DFT results

[PBE] AlInSb2 (P-4m2), (110) biaxial strain, ε = +2% (remark: doubtful: the gap is so narrow that the bands may be inverted): electron band mass = 0.03 mₑ
[r2SCAN] SiO2 (Fd-3m), +2.4% uniaxial strain along [001]: electron band mass = 0.60 mₑ [experiment: SiO2 (amorphous): electron mass = 0.5 m_e (film, tunnelling effective mass, thermally grown thin oxide, Fowler-Nordheim tunnelling)]
[r2SCAN+D3(BJ)] HgPbTe2 (R3m), (0001) biaxial strain, ε = +3.6%: electron band mass = 0.25 mₑ
[r2SCAN] TiHfPb2O6 (P4mm): electron band mass = 0.90 mₑ
[PBE] alpha-AlF3 (R-3c): electron band mass = 0.54 mₑ
[PBEsol] Zn4Te3Se (P-43m): electron band mass = 0.08 mₑ
[rev-vdW-DF2] NiPSe3 (R3), +0.75% biaxial strain in the (0001) plane (remark: doubtful: the gap is so narrow that the bands may be inverted): electron band mass = 0.58 mₑ
[PBEsol] GeSi2 (Cm) (remark: doubtful): electron band mass = 0.26 mₑ
[r2SCAN] InGaO3 (R3c), +1.5% uniaxial strain along [0001]: electron band mass = 0.21 mₑ
[PBE] Sc2In2AlN5 (Imm2): electron band mass = 0.18 mₑ
[PBEsol] ZrHf3O8 (I-42m), uniaxial ε_[001] = -3%, ε⊥ = 0: electron band mass = 0.73 mₑ
[mBJ] HgZn3Te4 (Cm): electron band mass = 0.16 mₑ